DFT results

Compound, Space group, Case, Method, Debye temperature from elastic constants [K], measured
In2AlPSb2, #119, -, PBEsol, 247.4, -
anti-CdCl2-type cesium oxide, #166, at p = 4.5 GPa, PBEsol, 160.7, -
Cs2ClF, #123, -, PBEsol, 146.7, -
MoW2, #139, in the unit cell of NbW2, PBEsol, 374.9, -
PdCuSn2, #164, -, r2SCAN, 249.8, -
TaNbC2, #164, -, LDA, 587.4, -
HgMgS2, #160, -, PBEsol, 211.4, -
rocksalt cadmium sulfide, #225, -, PBEsol, 309.1, "CdS (wurtzite, P63mc): Debye temperature 215 K (calorimetric, low-temperature limit)"
Li4ClF3, #221, -, PBEsol, 596.0, -
TiHfCN, #123, -, r2SCAN, 679.8, -